## an O vacancy near the interface of amorphous ZrO2 on amorphous Al2O3, 3.0 Å into the amorphous Al2O3 from interface 1, at a site bonded to 3 Al
HSE06 hybrid DFT results
remark: one site in one model; the glass itself may hold the carrier; not converged with the cell's size; a lower structure may be missing; this method missed its lab check
transition level above valence band of amorphous ZrO2 (+2/0): 4.34 eV
transition level below conduction band of amorphous ZrO2 (+2/0): 0.73 eV
transition level above valence band of amorphous Al2O3 (+2/0): 4.28 eV
transition level below conduction band of amorphous Al2O3 (+2/0): 1.15 eV